Simulation summary

formula & symmetry & case & method & remark & result \\
\hline
cubic Ba2NbIrO6 & Fm-3m & - & DFT-LDA & doubtful & harmonic mean of the directional hole effective masses 1.615 m0 \\
orthorhombic C5H10CdN4O4S2 & P2_12_12_1 & - & r²SCAN+D4 & doubtful: the cell isn't fully relaxed & harmonic mean of the directional hole effective masses 5.849 m0 \\
monoclinic C2H2N4O12 & P2_1/c & -2.4% (010) biaxial strain & r²SCAN+D3(BJ) & - & harmonic mean of the directional hole effective masses 3.224 m0; elastic strain energy 0.958 meV per atom; mean biaxial stress (tension positive) -0.620 GPa \\
trigonal RbIrS2 & P-3m1 & - & r²SCAN+D3(BJ) & - & harmonic mean of the directional hole effective masses 0.938 m0 \\
Tl2PbBr4 & C2/m & -1.2% uniaxial strain along [100] & GGA-PBEsol & - & harmonic mean of the directional hole effective masses 0.376 m0; elastic strain energy 0.132 meV per atom; uniaxial stress σ (positive in tension) -0.063 GPa \\
tetragonal Li2CuCl3 & I4/mmm & - & TASK & - & harmonic mean of the directional hole effective masses 1.072 m0 \\
rhombohedral In3Al4P4As3 & R3m & at 6 GPa & GGA-PBEsol & - & harmonic mean of the directional hole effective masses 0.243 m0 \\
rhombohedral CB4Cl6O & R3m & at 1.5 GPa & optB88-vdW & doubtful & harmonic mean of the directional hole effective masses 6.119 m0 \\
double perovskite Sr2AlTaO6 & - & - & HSE & doubtful & harmonic mean of the directional hole effective masses 1.095 m0 \\
rhombohedral AuAlSe2 & R-3m & - & r²SCAN & - & harmonic mean of the directional hole effective masses 0.507 m0; Hill-averaged shear modulus GH 22.78 GPa; VRH Young's modulus 61.59 GPa; elastic stiffness constant C11 94.93 GPa; elastic stiffness constant C12 30.89 GPa \\
monoclinic KAuCl4 & P2_1/c & uniaxial [010] strain of +1.6% & r²SCAN & doubtful & harmonic mean of the directional hole effective masses 3.047 m0 \\
tetragonal SrMoSe4 & I4_1/amd & - & r²SCAN & - & harmonic mean of the directional hole effective masses 1.529 m0 \\